Computed values

[r²SCAN] CdInRh2 in Fm-3m: mean Bader basin volume (Rh) = 17.7 Å³, mean Bader basin volume (Cd) = 14.7 Å³, mean Bader basin volume (In) = 15.0 Å³
[r2SCAN+rVV10] NaTl2NpS4 in P2/m: mean Bader basin volume (Na) = 9.0 Å³, mean Bader basin volume (Tl) = 29.2 Å³, mean Bader basin volume (Np) = 18.5 Å³, mean Bader basin volume (S) = 29.2 Å³
[r2SCAN+rVV10] AgCuIn2Te4 in I-42m: mean Bader basin volume (Ag) = 25.2 Å³, mean Bader basin volume (Cu) = 17.1 Å³, mean Bader basin volume (In) = 24.8 Å³, mean Bader basin volume (Te) = 40.1 Å³
[r²SCAN] SrCo3Ga2 in P6/mmm: mean Bader basin volume (Sr) = 17.5 Å³, mean Bader basin volume (Co) = 16.1 Å³, mean Bader basin volume (Ga) = 15.7 Å³
[r2SCAN+U] F6MgNi2 in P-31m: mean Bader basin volume (Mg) = 4.6 Å³, mean Bader basin volume (Ni) = 8.6 Å³, mean Bader basin volume (F) = 12.6 Å³
[r2SCAN+U] CoHfO6Sr2 in Fm-3m: mean Bader basin volume (Sr) = 15.6 Å³, mean Bader basin volume (Co) = 6.5 Å³, mean Bader basin volume (Hf) = 9.5 Å³, mean Bader basin volume (O) = 12.2 Å³
[r²SCAN] ClNNd2O in P3m1: mean Bader basin volume (Nd) = 18.7 Å³, mean Bader basin volume (O) = 14.8 Å³, mean Bader basin volume (N) = 18.1 Å³, mean Bader basin volume (Cl) = 29.0 Å³
[r²SCAN] Ca4N4Zr in P-1: mean Bader basin volume (Ca) = 13.7 Å³, mean Bader basin volume (Zr) = 13.6 Å³, mean Bader basin volume (N) = 21.0 Å³
[r²SCAN] Al2GaY5 in I4/mcm: mean Bader basin volume (Y) = 20.5 Å³, mean Bader basin volume (Ga) = 42.1 Å³, mean Bader basin volume (Al) = 34.5 Å³
[r²SCAN] CoHfMgNi in F-43m: mean Bader basin volume (Mg) = 5.2 Å³, mean Bader basin volume (Hf) = 14.6 Å³, mean Bader basin volume (Co) = 19.3 Å³, mean Bader basin volume (Ni) = 19.8 Å³
[r²SCAN] Hf2Pd9Sn in P4/mmm: mean Bader basin volume (Hf) = 12.4 Å³, mean Bader basin volume (Pd) = 16.6 Å³, mean Bader basin volume (Sn) = 15.9 Å³
[r2SCAN+rVV10] Se4VY in P-1: mean Bader basin volume (Y) = 15.4 Å³, mean Bader basin volume (V) = 10.5 Å³, mean Bader basin volume (Se) = 34.8 Å³
[r²SCAN] Fe2Ti3 in P4/mmm: mean Bader basin volume (Ti) = 11.5 Å³, mean Bader basin volume (Fe) = 16.5 Å³
[r²SCAN] Pd4Ag2Au3 in C2/m: mean Bader basin volume (Pd) = 15.6 Å³, mean Bader basin volume (Ag) = 15.1 Å³, mean Bader basin volume (Au) = 17.8 Å³
[r²SCAN] AlO3Y in Cmcm: mean Bader basin volume (Y) = 12.4 Å³, mean Bader basin volume (Al) = 3.7 Å³, mean Bader basin volume (O) = 16.0 Å³
[r²SCAN] AuIn2Ni in Imm2: mean Bader basin volume (Ni) = 13.7 Å³, mean Bader basin volume (Au) = 23.0 Å³, mean Bader basin volume (In) = 19.0 Å³
[r²SCAN] K3O3Sb in P213: mean Bader basin volume (K) = 20.5 Å³, mean Bader basin volume (Sb) = 28.0 Å³, mean Bader basin volume (O) = 18.8 Å³
[r²SCAN] Au4Ba2MgSi3 in P-4m2: mean Bader basin volume (Ba) = 24.6 Å³, mean Bader basin volume (Mg) = 6.8 Å³, mean Bader basin volume (Au) = 27.1 Å³, mean Bader basin volume (Si) = 18.2 Å³
[r2SCAN+rVV10] CdFr2Se2 in Ibam: mean Bader basin volume (Fr) = 45.6 Å³, mean Bader basin volume (Cd) = 19.9 Å³, mean Bader basin volume (Se) = 42.3 Å³
[r²SCAN] PSc6Te5 in C2/m: mean Bader basin volume (Sc) = 12.3 Å³, mean Bader basin volume (P) = 29.8 Å³, mean Bader basin volume (Te) = 38.2 Å³
[r²SCAN] FK3O4Ru in I4/mcm: mean Bader basin volume (K) = 19.1 Å³, mean Bader basin volume (Ru) = 12.5 Å³, mean Bader basin volume (O) = 17.2 Å³, mean Bader basin volume (F) = 18.0 Å³
[r²SCAN] FeNiPt3 in C2/c: mean Bader basin volume (Fe) = 9.6 Å³, mean Bader basin volume (Ni) = 10.3 Å³, mean Bader basin volume (Pt) = 16.6 Å³
[r²SCAN] CoHf2 in C2/m: mean Bader basin volume (Hf) = 17.6 Å³, mean Bader basin volume (Co) = 18.8 Å³
[r2SCAN+rVV10] ordered K0.75Na0.25Se in Immm: mean Bader basin volume (K) = 22.9 Å³, mean Bader basin volume (Na) = 11.0 Å³, mean Bader basin volume (Se) = 42.6 Å³
[r²SCAN] Nb5Zn in Cmmm: mean Bader basin volume (Nb) = 17.5 Å³, mean Bader basin volume (Zn) = 16.5 Å³
[r2SCAN+rVV10] C7H5ClN2O in P21/c: mean Bader basin volume (C) = 9.0 Å³, mean Bader basin volume (H) = 4.9 Å³, mean Bader basin volume (O) = 14.5 Å³, mean Bader basin volume (N) = 16.6 Å³, mean Bader basin volume (Cl) = 28.4 Å³
[r2SCAN+rVV10] Ga3STe4Y8 in R-3m: mean Bader basin volume (Y) = 17.0 Å³, mean Bader basin volume (Ga) = 35.1 Å³, mean Bader basin volume (Te) = 39.6 Å³, mean Bader basin volume (S) = 30.0 Å³
[r²SCAN] FePSc in P-62m: mean Bader basin volume (Sc) = 9.9 Å³, mean Bader basin volume (Fe) = 13.2 Å³, mean Bader basin volume (P) = 19.3 Å³
[r²SCAN] N5Sc6 in C2/m: mean Bader basin volume (Sc) = 9.9 Å³, mean Bader basin volume (N) = 14.5 Å³
[r²SCAN] CaO6Sr2W in Fm-3m: mean Bader basin volume (Sr) = 17.8 Å³, mean Bader basin volume (Ca) = 10.3 Å³, mean Bader basin volume (W) = 8.3 Å³, mean Bader basin volume (O) = 14.5 Å³
[r²SCAN] Ag3MgPd4 in I4/mmm: mean Bader basin volume (Mg) = 5.5 Å³, mean Bader basin volume (Pd) = 18.2 Å³, mean Bader basin volume (Ag) = 16.3 Å³
[r²SCAN] HfNF in P21/c: mean Bader basin volume (Hf) = 10.6 Å³, mean Bader basin volume (N) = 13.5 Å³, mean Bader basin volume (F) = 13.1 Å³